First-principles data

ScPtGa (space group Pnma) by r2SCAN → formation energy -1.15 eV/atom